Relaxed structures from a DFT study of the reaction MoO2Br2* → MoOBr2* + O* on Si-terminated Mo3Si(110) precovered with 14.8 H per nm²

They can include metastable forms and reference structures, such as a clean host or a free molecule. Learned potentials proposed many of the starting structures, and made any amorphous part.

A slab (H20Mo48Si24), relaxed in rev-vdW-DF2 with the first 32 atoms held:
92
Lattice="11.9807 0 0 -3.9936 11.2955 0 0 0 22.5" pbc="T T F"
Si 5.99 0 6
Si 9.984 1.412 6
Si 1.997 2.824 6
Si 5.99 4.236 6
Si -1.997 5.648 6
Si 1.997 7.06 6
Si 5.99 8.472 6
Si -1.997 9.884 6
Mo 0.499 0.706 6.865
Mo 3.494 0.706 6.865
Mo -0.499 3.53 6.865
Mo 8.486 3.53 6.865
Mo 4.493 6.354 6.865
Mo 7.488 6.354 6.865
Mo 0.499 9.178 6.865
Mo 3.494 9.178 6.865
Mo 7.987 0.706 7.729
Mo 5.99 2.118 7.729
Mo 3.994 3.53 7.729
Mo 1.997 4.942 7.729
Mo 0 6.354 7.729
Mo -1.997 7.766 7.729
Mo 7.987 9.178 7.729
Mo 5.99 10.589 7.729
Mo 1.498 2.118 8.594
Mo 10.483 2.118 8.594
Mo 6.489 4.942 8.594
Mo 9.485 4.942 8.594
Mo 2.496 7.766 8.594
Mo 5.491 7.766 8.594
Mo -1.498 10.589 8.594
Mo 1.498 10.589 8.594
Si 0.007 0.014 9.445
Si 4 1.408 9.421
Si 8.003 2.822 9.434
Si -0.007 4.236 9.427
Si 3.99 5.636 9.431
Si 7.977 7.063 9.403
Si -0.022 8.47 9.432
Si 4 9.889 9.425
Mo 9.438 0.624 10.337
Mo 6.504 0.815 10.339
Mo 5.488 3.413 10.333
Mo 2.572 3.568 10.324
Mo 1.397 6.32 10.295
Mo -1.484 6.443 10.336
Mo -2.563 9.124 10.334
Mo 6.567 9.239 10.301
Mo 2.006 0.714 11.15
Mo 0.027 2.127 11.134
Mo 9.995 3.558 11.127
Mo 7.982 4.938 11.094
Mo 3.969 7.742 11.146
Mo 1.998 9.165 11.092
Mo 0.01 10.576 11.074
Mo 5.956 6.35 11.151
Mo 0.467 4.879 12.001
Mo 3.533 5.016 12.049
Mo 4.368 10.387 12.015
Mo 8.325 7.588 12.128
Mo 4.401 1.931 12.269
Mo 7.579 2.256 12.426
Mo -0.428 7.884 12.429
H 0.693 1.004 12.544
H -0.659 3.3 12.515
H 8.703 3.844 12.511
H 7.308 6.002 12.541
H 0.668 9.475 12.509
Mo 7.531 10.672 12.493
H 3.228 0.399 12.576
Si 9.886 1.279 12.636
Si 6.17 0.049 12.727
Si 5.79 4.143 12.699
Si 1.981 6.924 12.697
Si 5.997 8.553 12.69
Si -2.128 9.718 12.652
Si 2.117 2.94 12.87
Si -1.945 5.803 12.861
H 4.961 0.775 13.628
H 6.974 3.485 13.688
H 0.858 7.759 13.718
H 10.874 0.536 13.781
H 8.85 2.003 13.752
H -1.054 9.033 13.751
H -3.116 10.467 13.777
H 7.075 1.623 13.927
H 4.275 2.357 13.928
H -0.898 7.056 13.869
H 8.458 7.582 13.853
H 7.056 10.004 13.99
H 1.541 2.598 14.22
H 9.824 5.166 14.203
